With HSEsol, we obtain for a 2D sheet of BAs (remark: doubtful: differences from other cells or methods may come from unequal k-meshes, smearings or other settings) an electron affinity of 4.09 eV.